Calculated properties

formula  case  method  remark  C_Q (e²qQ/h) of ⁷¹Ga [MHz]  asymmetry parameter η of the electric field gradient tensor
amorphous InGaZnO4 (a-InGaZnO4)  Ga atom (with a share of the trapped electrons; neighbours O at 1.84, 1.97 and 2.02 Å; nearest metal Zn at 2.58 Å; 1.48 Å from the defect) at an O vacancy holding one H (charge -1; as H on metal; the missing O was bonded to 1 In and 2 Ga; nearest metals Ga at 1.5 Å, Zn at 1.6 Å, Zn at 2.3 Å, Ga at 2.5 Å and Ga at 3.0 Å)  r²SCAN  such values missed their lab check; a learned potential made the glass; metals trap two of the electrons, and in HSE06 such forms are almost never as stable as charge +1  -29.6  0.56